Computed values

Compound	Symmetry	Method	Debye temperature from elastic wave velocities [K]
In<sub>2</sub>GaAs<sub>2</sub>P	Cm	DFT (PBEsol)	283.0
Ba<sub>2</sub>CuAgO<sub>3</sub>	Cm	MACE-MPA-0+D3(BJ) (machine-learned potential)	206.7
Ti<sub>4</sub>RhCu	Cmmm	hybrid DFT (HSE06)	449.7
MgScPdNi	F-43m	DFT (PBEsol)	315.9
Sc<sub>2</sub>CuAl	P4/mmm	hybrid DFT (HSE06)	456.9
Zn<sub>3</sub>STe<sub>2</sub>	P3m1	DFT (PBEsol)	249.7
InGa<sub>4</sub>P<sub>3</sub>As<sub>2</sub>	Imm2	GFN1-xTB (tight binding)	320.5
TaCu2Al	P4/mmm	DFT (PBEsol)	367.2
KSbS<sub>2</sub>	P-3m1	HISS	295.0
BeMgSi<sub>2</sub>P<sub>4</sub>	I-4	DFT (PBEsol)	549.5
MgPb<sub>4</sub>Se<sub>3</sub>S<sub>2</sub>	Immm	DFT (PBEsol)	207.6
RbCdP	P6<sub>3</sub>/mmc	PBEsol+D3(BJ)	250.9